In3AlPSb3 (Pmm2)
functional: PET-OMAD-S (machine-learned potential)
formation energy: -0.09 eV per atom

InBNP (Pmm2)
functional: r2SCAN+rVV10
formation energy: 0.54 eV per atom

AlN (Fm-3m)
functional: DFT (PBE)
formation energy: -1.24 eV per atom
experiment: AlN (P63mc): formation enthalpy -76.1 kcal/mol (298 K, dissociation pressure)

ordered Sn0.5Ge0.5Sc2Se2Te2, nanosheet
functional: PET-OMat-S (machine-learned potential)
formation energy: -1.09 eV per atom

Zn6Se5Te (P3m1)
functional: DFT (PBEsol)
formation energy: -0.60 eV per atom

AlB$_{3}$Sb$_{4}$ (C2/m)
functional: PET-OMat-S (machine-learned potential)
remark: doubtful: it includes the strain energy of another functional's geometry
formation energy: 0.43 eV per atom

NbPBr (P$\bar{6}$m2)
functional: PBE+D3(BJ)
formation energy: -0.42 eV per atom

BaTaPO2 (P4/mmm)
functional: r2SCAN meta-GGA
formation energy: -2.16 eV per atom